DFT results

With r²SCAN+U+rVV10, we obtain for VK<sub>6</sub>Br<sub>8</sub> in Fm-3m, cubic a magnetic moment per atom of 0.20 Bohr magnetons per atom.

With DFT (r2SCAN), we obtain for PtPd<sub>14</sub>V in P4/mmm, tetragonal a magnetic moment per atom of 0.12 Bohr magnetons per atom.

With DFT (r2SCAN), we obtain for MgY<sub>2</sub>Ca in P4mm, tetragonal a magnetic moment per atom of 0.30 Bohr magnetons per atom.

With DFT (r2SCAN), we obtain for AlNi<sub>14</sub>Sb in P4/mmm, tetragonal a magnetic moment per atom of 0.48 Bohr magnetons per atom.

With DFT (r2SCAN), we obtain for PtCoMn<sub>2</sub>N in P4/mmm, tetragonal a magnetic moment per atom of 0.00 Bohr magnetons per atom.

With DFT (r2SCAN), we obtain for RhSrF<sub>6</sub> in P-1, triclinic a magnetic moment per atom of 0.12 Bohr magnetons per atom.

Calculations on MnBi<sub>2</sub>TlO<sub>6</sub> in P1, triclinic with r²SCAN+U yield a magnetic moment per atom of 0.00 Bohr magnetons per atom.

Calculations on PuAc<sub>6</sub>O<sub>12</sub> in R-3, rhombohedral with DFT (r2SCAN) yield a magnetic moment per atom of 0.11 Bohr magnetons per atom.

With DFT (r2SCAN), we obtain for VCa<sub>7</sub>N<sub>6</sub> in Pbcn, orthorhombic a magnetic moment per atom of 0.00 Bohr magnetons per atom.

Calculations on InMn<sub>2</sub>CsCl<sub>6</sub> in C2/c, monoclinic with r²SCAN+U+rVV10 yield a magnetic moment per atom of 0.00 Bohr magnetons per atom.

Calculations on C<sub>4</sub>H<sub>6</sub>Cl<sub>2</sub>CuN<sub>2</sub>O<sub>2</sub> in Pc, monoclinic with r²SCAN+rVV10 yield a magnetic moment per atom of 0.06 Bohr magnetons per atom.

With DFT (r2SCAN), we obtain for Au<sub>8</sub>Ni<sub>4</sub>Y in I4/mmm, tetragonal a magnetic moment per atom of 0.00 Bohr magnetons per atom.

With DFT (r2SCAN), we obtain for Ti<sub>3</sub>Y<sub>2</sub>Ge<sub>4</sub> in P2<sub>1</sub>/c, monoclinic a magnetic moment per atom of 0.26 Bohr magnetons per atom.

Calculations on Ni<sub>6</sub>Y<sub>2</sub>La in P6/mmm, hexagonal with DFT (r2SCAN) yield a magnetic moment per atom of 0.00 Bohr magnetons per atom.

Calculations on MnAgAs<sub>2</sub>O<sub>7</sub> in C2, monoclinic with r²SCAN+U yield a magnetic moment per atom of 0.00 Bohr magnetons per atom.

Calculations on MnGa<sub>2</sub>S<sub>4</sub> (manganese thiogallate) in C2/c, monoclinic with DFT (r2SCAN) yield a magnetic moment per atom of 0.00 Bohr magnetons per atom.

Calculations on Fe<sub>2</sub>RaOS<sub>2</sub> in Pmmn, orthorhombic with DFT (r2SCAN) yield a magnetic moment per atom of 0.00 Bohr magnetons per atom.

With DFT (r2SCAN), we obtain for Sc2MgO in R3m a magnetic moment per atom of 0.00 Bohr magnetons per atom.

Calculations on TlNiC<sub>2</sub>O<sub>6</sub> in R-3, rhombohedral with r²SCAN+U yield a magnetic moment per atom of 0.00 Bohr magnetons per atom.

Calculations on Cu<sub>2</sub>NaFr<sub>2</sub>Cl<sub>6</sub> in C2/m, monoclinic with r²SCAN+rVV10 yield a magnetic moment per atom of 0.09 Bohr magnetons per atom.

With DFT (r2SCAN), we obtain for FeCrLaP<sub>2</sub> in I-4m2, tetragonal a magnetic moment per atom of 0.74 Bohr magnetons per atom.

With r²SCAN+U+rVV10, we obtain for VRb<sub>2</sub>Cl<sub>6</sub> in Immm, orthorhombic a magnetic moment per atom of 0.11 Bohr magnetons per atom.

Calculations on PuCa<sub>2</sub>Na<sub>3</sub>O<sub>6</sub> in C2/m, monoclinic with DFT (r2SCAN) yield a magnetic moment per atom of 0.00 Bohr magnetons per atom.

Calculations on BiZn<sub>2</sub>Sr<sub>6</sub> in Immm, orthorhombic with DFT (r2SCAN) yield a magnetic moment per atom of 0.00 Bohr magnetons per atom.